Simulation summary

ring-opening reaction of cyclo[C(O)CCHCHCCHCHCH2]* to adsorbed CCHCHCCHCHCH2CO over Rh(211) by harmonic transition-state theory on r2SCAN+rVV10//rev-vdW-DF2 (remark: the same calculation in rev-vdW-DF2 missed its lab check on barriers; the slab's lower magnetic state isn't used) -> log10(kf/s⁻¹) at 200 °C 10.0, log10(kf/s⁻¹) at 300 °C 10.5, log10(kf/s⁻¹) at 400 °C 10.9, log10 kr (s⁻¹) for the reverse reaction at 300 °C 0.1
CaPt5 in P6/mmm by RPBE + Boltzmann transport (remark: the same calculation in r2SCAN missed its lab check) -> electron-phonon resistivity at 673 K along [100] 52.8 μΩ·cm, ρph along the c axis at 673 K 36.5 μΩ·cm, orientationally averaged phonon-limited resistivity at 673 K 46.0 μΩ·cm
the gas-phase dissociative electron attachment e⁻ + BCl2(SMe) → BCl2 + SMe⁻ by PBE0-D3(BJ)//ωB97X-D3(BJ) (remark: not checked against measurements) -> 0 K thermochemical limit for the reaction 2.66 eV
the reaction Ru(EtCp)(dmpd)* → Ru(EtCp)* + dmpd* on Ru(0001) precovered with 0.6 dmpd per nm², 1.59 nm² cell, dmpd: 2,4-dimethylpentadienyl by harmonic transition-state theory on rev-vdW-DF2 (remark: this method missed its lab check on clean surfaces' barriers; the path may rise further; only an estimate, as no saddle converged; may be too fast, as any rise to the separated fragments isn't counted; further bonds break past the saddle) -> log10(kf/s⁻¹) at 200 °C 3.3, log10(kf/s⁻¹) at 300 °C 4.8, log10(kf/s⁻¹) at 400 °C 5.8
pristine p(2×2)-reconstructed Si(100) with buckled dimers, surface Si atom (bonded to 3 Si, and to Pt of the adsorbate; 0.2 Å below the adsorbate-free surface's top heavy atom) beside intact adsorbed Pt(MeCp)Me3, at a coverage of 0.85/nm² by r2SCAN+rVV10 (remark: partly dissociated, with a bond stretched by over 18%; at best metastable, as a reacted form is lower) -> shortest Si–Si bond 2.36 Å, maximum bond distance r_max(Si–Si) 2.42 Å, Si–Pt bond length to the adsorbate 2.45 Å
gaseous SiMe3I, name: iodotrimethylsilane by binary-encounter-Bethe (BEB) theory on Hartree-Fock orbitals with an ωB97M-V threshold (remark: not checked against measurements) -> total ionisation cross section σ_ion for 10 eV electrons 0.447 Å², total ionisation cross section σ_ion for 12 eV electrons 1.53 Å², total ionisation cross section σ_ion for 15 eV electrons 3.63 Å², total ionisation cross section σ_ion for 20 eV electrons 7.79 Å², total ionisation cross section σ_ion for 30 eV electrons 13.2 Å², total ionisation cross section σ_ion for 50 eV electrons 16.9 Å²
the gas-phase oxidative addition RhCl(CO) + CH3OH → RhH(CH3O)Cl(CO) by PBE0-D3(BJ)//ωB97X-D3(BJ) (remark: the same calculation in ωB97M-V missed its lab check on activation energies) -> activation enthalpy ΔH‡ at 298 K for the triplet pathway from isolated reactants 129.3 kJ mol⁻¹
O-vacancy defect in a-In-Ga-Zn-O of metal composition In:Ga:Zn = 2:1:1 (atomic), 171-atom model no. 6 by HSE06 + transition-state theory with r2SCAN prefactors (remark: a learned potential made the glass; not checked against measurements) -> defect diffusivity at 100 °C in charge state +2, as log10(D in cm²/s) -17.4, defect diffusivity at 200 °C in charge state +2, as log10(D in cm²/s) -14.3, defect diffusivity at 300 °C in charge state +2, as log10(D in cm²/s) -12.2, defect diffusivity at 400 °C in charge state +2, as log10(D in cm²/s) -10.8
TaAs in I4_1md, isolated 0.52 nm thick (100) slab, 3-monolayer film, J ∥ [001], 300 K by PBEsol on rescaled r2SCAN geometries (remark: not checked against measurements) -> ballistic conductance per width G/W at -0.2 eV relative to the Fermi level 1.86 G₀/nm, ballistic conductance per width G/W at -0.1 eV relative to the Fermi level 1.59 G₀/nm, ballistic conductance per width G/W at +0.1 eV relative to the Fermi level 1.76 G₀/nm, ballistic conductance per width G/W at +0.2 eV relative to the Fermi level 1.52 G₀/nm
amorphous InGaZnO4 (a-InGaZnO4), O atom (of a hydroxyl; neighbours Ga at 1.88 Å (which has 4 O), Zn at 2.09 Å (5 O), Zn at 2.25 Å (5 O); H at 0.974 Å; 0.97 Å from the defect) at interstitial H (charge +1; as a hydroxyl; nearest metals Ga at 2.4 Å, Zn at 2.5 Å, Zn at 2.7 Å, Zn at 2.8 Å and Ga at 3.0 Å) by LAK with a full core hole on r2SCAN geometries (remark: such values missed their lab check; a learned potential made the glass) -> chemical shift of the O K absorption edge onset vs. the same atom with the defect absent 2.45 eV, O K-edge XAS centroid shift vs. the same atom in the defect-free structure 0.68 eV
reaction Ir(CH2CHCHCH2)(Cp)* → Ir(cyclo[CCHCHCHCH])(CH2CHCHCH2)* + H* on Ir(111) by RPBE//rev-vdW-DF2 -> TS energy vs. gas-phase reactant 0.97 eV
the gas-phase dissociation P2H4⁺ → PH2PH⁺ + H, parent molecule: diphosphane by ωB97M-V//ωB97X-D3(BJ) (remark: not checked against measurements) -> dissociation energy D_0 2.44 eV
COOH* → CO2* + H* on the Si-terminated NbSi2(10-12) surface by harmonic transition-state theory on r2SCAN+rVV10//rev-vdW-DF2 (remark: the same calculation in rev-vdW-DF2 missed its lab check on barriers; the surface itself rearranges) -> base-10 logarithm of the per-site reverse rate constant in s⁻¹ at 300 °C and unit coverages 3.3
gas-phase reaction ZnCl(StBu) → ZnCl + StBu by a collision-limit estimate on CCSD(T)//PBE0-D3(BJ) (remark: not checked against measurements) -> upper bound on log10(k∞/s⁻¹) at 200 °C -19.7, upper bound on log10(k∞/s⁻¹) at 300 °C -13.0, upper bound on log10(k∞/s⁻¹) at 400 °C -8.3
amorphous phase of In-Ga-Zn-O with 4:1:1 cation stoichiometry, O atom (of a hydroxyl; neighbours In at 2.07 Å (which has 5 O), In at 2.16 Å (6 O); H at 0.999 Å; 1.0 Å from the defect) at interstitial H (charge +1; as a hydroxyl; nearest metals In at 2.7 Å, In at 2.8 Å, In at 2.9 Å, In at 3.0 Å and In at 3.1 Å), smeared by 1 eV, energy axis anchored to the peak position measured for ZnO by r2SCAN with half a core hole (remark: not checked against measurements; a learned potential made the glass; includes a lasting rearrangement of the glass) -> O K-edge XAS peak cross-section (1st of 3 peaks) 0.80 Mb, σ_abs at O K-edge peak 2 of 3 0.81 Mb, O K-edge XANES peak cross-section (peak 3 of 3) 1.22 Mb
Ge in Fd-3m, Cu interstitial at the perfect screw (0°) dislocation, Burgers vector 1/2⟨110⟩, line along ⟨110⟩, core structure: glide set, reconstructed with a double period, one defect per 16.1 Å of line by HSE06 on r2SCAN geometries (remark: not checked against measurements; an electronic state is unsure) -> lowest-formation-energy charge state in the dislocation core, EF − EV = 48% of Eg 1 e, stable q (bulk site, EF 48% of the way from VBM to CBM) 1 e, (+1/-1) transition level above the bulk valence band maximum for the defect at the dislocation core 0.38 eV
bare W(100) slab, one impact of a neutral 8 eV He atom, incident along the normal, on a line that passes 1.45 Å from W at the top and 1.70 Å from W at the top, slab at 0 K by r2SCAN molecular dynamics (remark: one trajectory, not a mean) -> maximum penetration depth of He below the topmost surface atom (negative if above it) 0.10 Å, r_min(projectile–W) over the trajectory 1.48 Å, highest recoil energy among the slab's tungsten atoms 0.23 eV
NaCl-type Zn0.67Mg0.33O with Ge on 2.08% of cation sites, compensated by 2.08% cation-site vacancies, fully relaxed, single Zn30Mg16GeO48 SQS by r2SCAN+rVV10 (remark: not checked against measurements) -> a 4.232 Å
beta-Ga2O3, aluminum–oxygen defect pair (Al(Ga)–O(i)), charge -1, spin 1/2, on the Ga site with 6 O at a mean 2.00 Å, about C1 symmetry, nucleus: Ga with 5 O at 1.86 to 1.99 Å, 1.99 Å from the atom with the most spin by PBEsol on HSE06 geometries (remark: this charge is never the stable one; the isotropic part lacks core polarization) -> isotropic hyperfine parameter a(⁶⁹Ga) -66.8 MHz, ⁶⁹Ga anisotropic hyperfine parameter b (A∥ = a + 2b) -0.70 MHz
hydrogen transfer from adsorbed SiH3Cl to the Si-terminated (10-11) surface of hexagonal MoSi2 to form adsorbed SiH2Cl by harmonic transition-state theory on rev-vdW-DF2 (remark: this method missed its lab check on barriers; the saddle is mainly another motion than the bond's breaking; further bonds break past the saddle) -> log10(kf/s⁻¹) at 200 °C 9.6, log10(kf/s⁻¹) at 300 °C 10.0, log10(kf/s⁻¹) at 400 °C 10.3, log10 of the reactive sticking coefficient at 300 °C -2.2
gaseous IrHF3, name: trifluorohydridoiridium by r2SCAN-D4//ωB97X-D3(BJ) (remark: not checked against measurements) -> ionisation energy (vertical) 10.46 eV, adiabatic ionization potential 9.97 eV, EA (vertical) 2.09 eV, adiabatic electron affinity (AEA) 3.61 eV, vertical detachment energy (VDE) of the anion 4.01 eV
gas-phase dissociation IrMe(CO)2⁻ → Ir(CO)2 + CH3⁻ by ωB97M-V//ωB97X-D3(BJ) (remark: not checked against measurements) -> dissociation energy D_0 3.76 eV
the reaction Al(acac)(CH3)* → Al(acac)* + CH3* on Al-terminated θ-CuAl2(001), acac: acetylacetonate by harmonic transition-state theory on r2SCAN+rVV10//rev-vdW-DF2 (remark: the same calculation in rev-vdW-DF2 missed its lab check on barriers; the surface itself rearranges) -> base-10 logarithm of the per-site reverse rate constant in s⁻¹ at 300 °C and unit coverages 8.7
ordered Hf0.5Zr0.5O2 in Pc, copper atom occupying a hafnium lattice site, polar orthorhombic phase, Hf and Zr in alternate (001) planes, charge 0, spin 3/2, about C1 symmetry, nucleus: O with 1 Cu at 2.05 Å, 2 Zr at 2.13 to 2.33 Å and 1 Hf at 2.24 Å, 2.05 Å from the atom with the most spin by r2SCAN on HSE06 geometries (remark: a lower, rearranged state exists) -> quadrupolar coupling constant χ of oxygen-17 -3.16 MHz, Voronoi spin population of the atom 0.148 electrons